DFT results

Q: What does r2SCAN ΔSCF give for the O atom (of those within 4 Å) whose 1s level changes most at an O vacancy holding one H (charge +1) in amorphous Ga-Zn-O with Ga:Zn = 5:1 (remark: not checked against measurements; a learned potential made the glass; some sites include a lasting rearrangement of the glass)?
A: The scatter (1σ) of the core-level O 1s binding-energy shift (over 6 sites) is 0.66 eV.

Q: What does HSE06 ΔSCF on r2SCAN geometries give for the O atom (of those within 4 Å) whose 1s level changes most at interstitial H (charge -1) in amorphous In-Ga-O with In:Ga = 3:1 (remark: not checked against measurements; a learned potential made the glass; some sites aren't minima in HSE06; some sites include a lasting rearrangement of the glass; most sites probably have a lower form)?
A: The scatter (1σ) of the core-level O 1s binding-energy shift (over 16 sites) is 0.38 eV.

Q: What does HSE06 ΔSCF on r2SCAN geometries give for the O atom (of those within 4 Å) whose 1s level changes most at an O vacancy (charge +2) in amorphous In-Ga-O with In:Ga = 2:1 (remark: not checked against measurements; a learned potential made the glass; some sites aren't minima in HSE06; some sites include a lasting rearrangement of the glass)?
A: The scatter (1σ) of the core-level O 1s binding-energy shift (over 7 sites) is 0.39 eV.

Task: estimate the LAK ΔSCF on r2SCAN geometries result for the O atom (of those within 4 Å) whose 1s level changes most at an O vacancy holding one H (charge -1; with two electrons trapped on metals) in InGaZnO4 (amorphous, quench rate = 3 K/ps) (remark: not checked against measurements; a learned potential made the glass; some sites may ionize in a larger cell; some sites include a lasting rearrangement of the glass; most sites are probably less stable than at charge +1).
Answer: scatter (1σ) of the core-level O 1s binding-energy shift (over 19 sites) 0.43 eV

Task: estimate the LAK ΔSCF on r2SCAN geometries result for a hydroxyl's O at interstitial H (charge +1) in non-crystalline In–Ga–Zn oxide with [In]:[Ga]:[Zn] = 4:1:1 (remark: a learned potential made the glass; some sites aren't minima in HSE06; some sites include a lasting rearrangement of the glass).
Answer: scatter (1σ) of the core-level O 1s binding-energy shift (over 16 sites) 0.42 eV

Task: estimate the r2SCAN ΔSCF result for the O atom (of those within 4 Å) whose 1s level changes most at an O vacancy (charge +2) in non-crystalline In–Ga–Zn oxide with [In]:[Ga]:[Zn] = 2:3:1 (remark: not checked against measurements; a learned potential made the glass; some sites include a lasting rearrangement of the glass).
Answer: scatter (1σ) of the core-level O 1s binding-energy shift (over 7 sites) 0.38 eV

Task: estimate the HSE06 ΔSCF on r2SCAN geometries result for the O atom (of those within 4 Å) whose 1s level changes most at an O vacancy holding one H (charge -1; with two electrons trapped on metals) in amorphous Ga-Zn-O with Ga:Zn = 1:1 (remark: not checked against measurements; a learned potential made the glass; most sites are probably less stable than at charge +1).
Answer: scatter (1σ) of the core-level O 1s binding-energy shift (over 6 sites) 0.63 eV

Task: estimate the r2SCAN ΔSCF result for the O atom (of those within 4 Å) whose 1s level changes most at interstitial H (charge -1) in amorphous In-Ga-O with In:Ga = 1:1 (remark: not checked against measurements; a learned potential made the glass; some sites include a lasting rearrangement of the glass; most sites probably have a lower form).
Answer: scatter (1σ) of the core-level O 1s binding-energy shift (over 16 sites) 0.39 eV

Q: What does HSE06 ΔSCF on r2SCAN geometries give for the O atom (of those within 4 Å) whose 1s level changes most at an O vacancy holding one H (charge -1; with two electrons trapped on metals) in non-crystalline In–Ga–Zn oxide with [In]:[Ga]:[Zn] = 5:1:6 (remark: not checked against measurements; a learned potential made the glass; most sites may ionize in a larger cell; some sites aren't minima in HSE06; some sites include a lasting rearrangement of the glass; most sites are probably less stable than at charge +1)?
A: The scatter (1σ) of the core-level O 1s binding-energy shift (over 12 sites) is 0.51 eV.

Task: estimate the LAK ΔSCF on r2SCAN geometries result for a hydroxyl's O at interstitial H (charge -1; with two electrons trapped on metals) in amorphous Ga-Zn-O with Ga:Zn = 1:2 (remark: a learned potential made the glass; some sites may ionize in a larger cell; some sites include a lasting rearrangement of the glass; most sites are probably less stable than at charge +1).
Answer: scatter (1σ) of the core-level O 1s binding-energy shift (over 8 sites) 0.62 eV

Task: estimate the LAK ΔSCF on r2SCAN geometries result for the O atom (of those within 4 Å) whose 1s level changes most at an O vacancy (charge +2) in non-crystalline In–Ga–Zn oxide with [In]:[Ga]:[Zn] = 1:1:2 (remark: not checked against measurements; a learned potential made the glass; some sites aren't minima in HSE06; most sites include a lasting rearrangement of the glass).
Answer: scatter (1σ) of the core-level O 1s binding-energy shift (over 19 sites) 0.55 eV

Q: What does LAK ΔSCF on r2SCAN geometries give for a hydroxyl's O at interstitial H (charge +1) in amorphous In2O3 (remark: a learned potential made the glass; some sites aren't minima in HSE06; some sites include a lasting rearrangement of the glass)?
A: The scatter (1σ) of the core-level O 1s binding-energy shift (over 16 sites) is 0.41 eV.